First-principles data

crystal; space group; theory; result
Ba₆PdPtIn intermetallic; P312; r²SCAN; D(EF) 0.61 per eV per atom
Rh₅IrAl₆ intermetallic; Cmmm; r²SCAN; "mean Bader effective charge QB of Rh -2.01 e; mean Bader effective charge QB of Ir -2.76 e; mean Bader effective charge QB of Al 2.14 e"
Y₃NiPd₂In₃ intermetallic; P6̄2m; r²SCAN; "stiffness matrix element C11 128 GPa; stiffness matrix element C12 74.3 GPa; stiffness matrix element C13 86.8 GPa; stiffness matrix element C33 101 GPa; stiffness matrix element C44 48.8 GPa"
Cs₂TeBr₄Cl₂; I4/mmm; r²SCAN+rVV10; "Cs 5p PDOS per atom integrated over occupied states 6.0; normalized first moment of the occupied Cs 5p projected density of states about the VBM -6.97 eV; Te 5s PDOS per atom integrated over occupied states 2.0; normalized first moment of the occupied Te 5s projected density of states about the VBM -10.82 eV; Te 5p PDOS per atom integrated over occupied states 2.8; Br 4p PDOS per atom integrated over occupied states 5.4"
WTe2I; Pmmn; HSE06; theoretical band gap with SOC 0.00 eV
BaSrPt; P3m1; r²SCAN+rVV10; "Ba 5p PDOS per atom integrated over occupied states 6.0; EF-referenced center of mass of the occupied Ba 5p partial DOS -14.06 eV; Pt 5d PDOS per atom integrated over occupied states 9.6; EF-referenced center of mass of the occupied Pt 5d partial DOS -2.93 eV"
lead copper chloride Pb₂CuCl₆; P2₁/c; r²SCAN + spin-orbit coupling; "m_orb(Cu) for M ∥ [104] 0.022 Bohr magnetons; orbital moment μL of Cu for spins parallel to [1 0 0.26] 0.040 Bohr magnetons"
tungsten ruthenium boride W₂RuB₂; Immm; r²SCAN; "unscreened intraband plasma energy 4.62 eV; lowest principal unscreened plasma frequency 3.37 eV; −ε1/ε2 at 633 nm 0.00; solar absorptance at zero transmittance 38 %; luminous transmittance of a 10 nm thick film 16 %; spectral width of the hyperbolic regime 0.00 eV"
hafnium cobalt silicide Hf₃Co₄Si₄; Immm; r²SCAN; "DOS at EF with SOC 0.46 per eV per atom; cohesive energy per atom with spin-orbit coupling (SOC) 5.75 eV atom⁻¹"
Mg8Ni; I4/mmm; r²SCAN; "interband imaginary permittivity ε″ at 0.5 eV 74; interband imaginary permittivity ε″ at 0.75 eV 47; interband imaginary permittivity ε″ at 1 eV 53; interband imaginary permittivity ε″ at 1.25 eV 57; interband imaginary permittivity ε″ at 1.5 eV 48; interband imaginary permittivity ε″ at 2 eV 22"
aluminum orthoborate; Pnma; r²SCAN; "Al 3p PDOS per atom integrated over occupied states 0.7; normalized first moment of the occupied Al 3p projected density of states about the VBM -4.73 eV; B 2p PDOS per atom integrated over occupied states 1.0; normalized first moment of the occupied B 2p projected density of states about the VBM -5.32 eV; O 2p PDOS per atom integrated over occupied states 5.0; normalized first moment of the occupied O 2p projected density of states about the VBM -3.46 eV"
barium gallium silicide Ba₂Ga₃Si; P6̄m2; r²SCAN; "NN Ga–Ga separation 2.50 Å; NN Ga–Si separation 2.50 Å; NN Ba–Ga separation 3.58 Å"